Calculated properties

r2SCAN predicts that Mg2RuFeO6 in R3 has a maximum site-projected spin moment of 3.992 Bohr magnetons.
PBEsol predicts that a (0001)-oriented film of NiBa2F6 (film thickness ~9 Å, plane indexed on the ordered lattice, Sr replacing the outermost Ba atoms) has a maximum site-projected spin moment of 1.661 Bohr magnetons.
r2SCAN+rVV10 gives MnSrBaO4 in I4mm a maximum site-projected spin moment of 2.578 Bohr magnetons.
r2SCAN+D3(BJ) predicts that ReRb2Cl6 in Fm-3m (remark: not the ground state) has a maximum site-projected spin moment of 2.055 Bohr magnetons.
HISS gives Sc substituting for Sr in MgSrSi in Pnma (sublattice concentration 1/16) a maximum site-projected spin moment of 0.212 Bohr magnetons.
TASK gives Mg3MnO4 in Cmmm a maximum site-projected spin moment of 4.573 Bohr magnetons.
AM05 gives V6Ni6O20Cl in C2 a maximum site-projected spin moment of 1.460 Bohr magnetons.
r2SCAN predicts that a neutral Sr-site vacancy in RuScSr2O6 in C2/m (cell size N_atoms = 30) (remark: not the ground state) has a maximum site-projected spin moment of 1.438 Bohr magnetons.
LDA predicts that the (11-20) face of Np2NSb in R-3m (d_slab = 5.0 Å) (remark: doubtful: the result may have an error that comes from the set-up or the analysis) has a maximum site-projected spin moment of 3.041 Bohr magnetons.
HSE06 gives the (11-20) face of InCr2Cl6 in P-31m (d_slab = 12.4 Å) a maximum site-projected spin moment of 3.552 Bohr magnetons.
PBEsol gives Cr substituting for Mo (site 1 of 2) in Mo2W3TaN6 in P3m1 (25% Cr substitution) (remark: doubtful: differences from other cells or methods may come from unequal k-meshes, smearings or other settings) a maximum site-projected spin moment of 1.523 Bohr magnetons.
HISS predicts that a (010)-oriented film of CuPt6Co5 (~11 Å thick ({110} of the parent tetragonal lattice)) (remark: doubtful: the cells may be in different spin or electronic states, so their differences needn't come from the stated change) has a maximum site-projected spin moment of 2.675 Bohr magnetons.